[HSE06 on r2SCAN geometries] a-In–Ga–Zn–O with cation ratio In:Ga:Zn = 5:1:6, In atom (bonded to 6 O; 3.99 Å from the defect) at an O vacancy holding one H (charge -1; as H on metal; the missing O was bonded to 2 In and 2 Zn; nearest metals Zn at 1.8 Å, In at 1.9 Å, In at 1.9 Å, Zn at 2.5 Å and Zn at 3.1 Å) (remark: such values missed their lab check, which had only other elements; a learned potential made the glass; the structure isn't a minimum in HSE06; metals trap two of the electrons, and in HSE06 such forms are almost never as stable as charge +1): quadrupole coupling C_Q of ¹¹⁵In = -155 MHz
[r²SCAN] indium zinc oxide (amorphous, 5 In per 1 Zn), In atom (neighbours O at 2.14, 2.15, 2.20, 2.33 and 2.41 Å; H at 1.77 Å; nearest metal Zn at 3.06 Å; 1.77 Å from the defect) at interstitial H (charge -1; as H on metal; nearest metals In at 1.8 Å, In at 1.9 Å, In at 3.0 Å, In at 3.5 Å and Zn at 3.6 Å) (remark: such values missed their lab check, which had only other elements; a learned potential made the glass; usually not the lowest form at this charge; the sign means little, as η is near 1): quadrupole coupling C_Q of ¹¹⁵In = -209 MHz, field-gradient asymmetry η = 0.99
[HSE06 on r2SCAN geometries] amorphous In-Ga oxide (In:Ga = 2:1), In atom (bonded to 6 O at 2.11 to 2.39 Å), defect-free, quenched sample 5 (remark: such values missed their lab check, which had only other elements; a learned potential made the glass): quadrupole coupling C_Q of ¹¹⁵In = -167 MHz
[r²SCAN] a-In–Ga–Zn–O with cation ratio In:Ga:Zn = 3:2:1, In atom (bonded to 5 O at 2.04 to 2.24 Å), sample 6, generated by quenching, no defect introduced (remark: such values missed their lab check, which had only other elements; a learned potential made the glass): quadrupole coupling C_Q of ¹¹⁵In = -280 MHz, field-gradient asymmetry η = 0.50
[HSE06 on r2SCAN geometries] a-In–Ga–Zn–O with cation ratio In:Ga:Zn = 3:1:1, In atom (bonded to 5 O; 3.66 Å from the defect) at an O vacancy with one H 3.4 Å away (charge -1; as H on metal; the missing O was bonded to 2 In, 1 Ga and 1 Zn; the metals nearest to the vacant site are In at 1.9 Å, In at 1.9 Å, In at 2.5 Å, Zn at 2.5 Å and Ga at 3.3 Å) (remark: such values missed their lab check, which had only other elements; a learned potential made the glass; metals trap two of the electrons, and in HSE06 such forms are almost never as stable as charge +1): quadrupole coupling C_Q of ¹¹⁵In = 337 MHz
[HSE06 on r2SCAN geometries] InGaZnO4 with an amorphous structure, In atom (bonded to 4 O; to 6 O without the defect; 2.84 Å from the defect) at interstitial H (charge +1; as a hydroxyl; nearest metals Ga at 2.5 Å, Ga at 2.5 Å, In at 2.8 Å, In at 2.8 Å and Ga at 3.2 Å) (remark: such values missed their lab check, which had only other elements; a learned potential made the glass; includes a lasting rearrangement of the glass): quadrupole coupling C_Q of ¹¹⁵In = -459 MHz
[r²SCAN] a-In–Ga–Zn–O with cation ratio In:Ga:Zn = 2:3:1, In atom (bonded to 4 O; to 5 O without the defect; 2.39 Å from the defect) at an O vacancy with one H 2.9 Å away (charge -1; as H on metal; the missing O was bonded to 2 In and 2 Ga; the metals nearest to the vacant site are Zn at 0.9 Å, In at 2.2 Å, In at 2.4 Å, Ga at 2.6 Å and Zn at 3.4 Å) (remark: such values missed their lab check, which had only other elements; a learned potential made the glass; metals trap two of the electrons, and in HSE06 such forms are almost never as stable as charge +1): quadrupole coupling C_Q of ¹¹⁵In = -125 MHz, field-gradient asymmetry η = 0.86
[HSE06 on r2SCAN geometries] a-In–Ga–Zn–O with cation ratio In:Ga:Zn = 4:1:1, In atom (bonded to 5 O; 3.61 Å from the defect) at an O vacancy (charge +2; the missing O was bonded to 4 In; nearest metals In at 2.0 Å, In at 2.6 Å, In at 2.6 Å, In at 2.7 Å and In at 3.6 Å) (remark: such values missed their lab check, which had only other elements; a learned potential made the glass; includes a lasting rearrangement of the glass; the sign means little, as η is near 1): quadrupole coupling C_Q of ¹¹⁵In = 84 MHz